First-principles data

| crystal | case | method | remark | result |
|---|---|---|---|---|
| a-Si3N4 surface bearing 4.3 NH2 groups and 4.3 NH groups per nm² | reaction N-H* + Ru(dmpd)2 → N-Ru(dmpd)* + Hdmpd (Ru(dmpd)2 = bis(2,4-dimethylpentadienyl)ruthenium) at a full inhibitor layer of acetylacetone (enol) (bound by Hacac + NH2* → C5H7O2* + NH3; 3.4 per nm²), less one molecule per cell,, 1.16 nm² cell, gas at 10 Pa | transition-state theory on optB88-vdW//r²SCAN+rVV10 | not checked against measurements; a higher saddle may lie on the way; its edge-sharing tetrahedra may be unusually reactive; one patch of a glass that a learned potential made; the slab has a lower form; with estimated vibrations | Arrhenius activation energy of the reaction from the adsorbed state at 250 °C 2.59 eV; log10 of the first-order rate constant for reaction of the adsorbed species, in s⁻¹, at 250 °C -12.1; decadic logarithm of the reaction probability per incident molecule at 250 °C -21.2 |
| amorphous SiO2 with 4.1 OH per nm² | reaction Ru(C6H6)(chd) → Ru(C6H6)* + chd (with further changes of bonds; Ru(C6H6)(chd) = (benzene)(1,3-cyclohexadiene)ruthenium), 1.45 nm² cell, gas at 10 Pa | transition-state theory on optB88-vdW//r²SCAN+rVV10 | r2SCAN+rVV10 missed its lab check on sticking probabilities; a lower path may exist; one patch of a glass that a learned potential made; other bonds change too; the products lie above the transition state; the slab has a lower form | Arrhenius activation energy of the reaction from the adsorbed state at 250 °C 1.45 eV; log10 of the first-order rate constant for reaction of the adsorbed species, in s⁻¹, at 250 °C -1.1; decadic logarithm of the reaction probability per incident molecule at 250 °C -8.0 |
| amorphous Al2O3 surface bearing 7.2 OH groups per nm² | reaction C4H10O3P* + H2 → BuPO3H2 + H* at a full inhibitor layer of butylphosphonic acid (bound by BuPO3H2 + OH* → PC4H10O3* + H2O; 5.4 per nm²), 1.11 nm² cell, gas at 10 Pa | transition-state theory on r²SCAN+rVV10 | this method missed its lab check on layers' densities and losses; a higher saddle may lie on the way; one patch of a glass that a learned potential made; the reference surface relaxed to a lower form; the slab has a lower form | Arrhenius activation energy of the reaction from the adsorbed state at 250 °C 1.86 eV; log10 of the forward prefactor in s⁻¹ at 250 °C, with the adsorbed state as the initial state 10.5; log10 of the first-order rate constant for reaction of the adsorbed species, in s⁻¹, at 250 °C -7.5; common logarithm of the rate coefficient for the reverse process (per second) at 250 °C 11.6; decadic logarithm of the reaction probability per incident molecule at 250 °C -20.7 |
| bare Ru(0001) | reaction HfCl4 → HfCl3* + Cl* at a full inhibitor layer of diethyl sulfide (bound by Et2S → C2H5S* + C2H5*; 2.5 per nm²), less one molecule per cell,, 1.57 nm² cell, gas at 10 Pa | transition-state theory on optB88-vdW//r²SCAN+rVV10 | not checked against measurements; an unconfirmed saddle; with estimated vibrations | Arrhenius activation energy of the reaction from the adsorbed state at 250 °C 0.35 eV; log10 of the first-order rate constant for reaction of the adsorbed species, in s⁻¹, at 250 °C 9.8; common logarithm of the rate coefficient for the reverse process (per second) at 250 °C 9.5; log10 of the site-normalised forward rate (s⁻¹) at 250 °C, reverse step neglected 4.1 |
| pristine W(110) | reaction C5H13O2Si* + H2O → C5H14O2Si + OH* at a full inhibitor layer of trimethoxy(propyl)silane (bound by Si(nPr)(OMe)3 → SiC5H13O2* + CH2O* + ½ H2; 2.0 per nm²), 1.48 nm² cell, gas at 10 Pa | transition-state theory on optB88-vdW//r²SCAN+rVV10 | r2SCAN+rVV10 missed its lab check on layers' densities and losses; a higher saddle may lie on the way; the reference surface relaxed to a lower form | Arrhenius activation energy of the reaction from the adsorbed state at 250 °C 0.19 eV; log10 of the first-order rate constant for reaction of the adsorbed species, in s⁻¹, at 250 °C 11.5; decadic logarithm of the reaction probability per incident molecule at 250 °C -3.5 |